DFT results

When BGe₂P (I-42d) is calculated with RPA@r2SCAN, the energy of formation is 0.0 eV/atom.
We ran GGA-PBEsol on Ti₃MoRu₂ (P4/mmm) and found that its elastic constant C33 is 373.3 GPa, its elastic constant C44 is 76.42 GPa, its Poisson's ratio (Hill average) is 0.322, its longitudinal speed of sound in a polycrystal is 6.291 km/s, its transverse speed of sound in a polycrystal is 3.227 km/s and its elastic Debye temperature is 441.0 K.
We ran r²SCAN on Ca₂NF (R-3m) and found that its density is 3.072 g/cm³, its mean distance to the nearest neighbour is 2.436 Å, its lattice constant a is 3.519 Å, its lattice constant c is 17.11 Å and its mean distance from the Ca site to its 6 nearest neighbours is 2.486 Å.
When LaYPt₂B₂N₂ (P4mm) is calculated with r²SCAN, the phonon-limited resistivity at 300 K is 36 μΩ cm.
When A15 Nb₃Au (+3% biaxial strain in the (111) plane, other dimensions held) is calculated with r²SCAN, the density of states within about 0.2 eV of the Fermi level is 1.481 states/eV per atom, the energy relative to the unstrained cell is 38.12 meV/atom and the mean in-plane stress, positive in tension is 10.67 GPa.
When SnCuGe (F-43m) is calculated with DFT-LDA (remark: without LO-TO splitting), the top optical phonon is 157 cm-1.
When ZnPbF₆ (R-3) is calculated with GGA-PBEsol, the static permittivity is 8.
When SrPtP (P6₃/mmc) is calculated with r²SCAN (remark: doubtful), the phonon-limited resistivity at 300 K is 38 μΩ cm.
When PtN2O2 (R-3m) (+4.5% biaxial strain in the (0001) plane) is calculated with r2SCAN+D3(BJ), the volume is 14 Å³/atom.
When LaCd2 (P6/mmm) is calculated with HISS, the density of states within about 0.4 eV of the Fermi level is 0.666 states/eV per atom.
When Au₂PdCuIn₂ (C2) is calculated with GGA-PBEsol, the phonon-limited resistivity at 300 K is 17 μΩ cm.
When Pd₆Ge₂Si (P-6) is calculated with HSEsol, the computed band gap is 0.0 eV.